Calculated properties

With r²SCAN, we obtain for Co$_{6}$Ge$_{2}$B(011) surface [Amm2] an electron work function of 4.78 eV. Calculations on the (10-12) surface of InTi4N3 [P63/mmc] with r²SCAN yield an electron work function of 3.28 eV. With r²SCAN, we obtain for the (10-17) surface plane of Ti$_{4}$V$_{3}$ intermetallic [R-3m] an electron work function of 4.25 eV. With r²SCAN, we obtain for the (111) surface of B33 ZrNi [Cmcm] (no spin) an electron work function of 3.86 eV.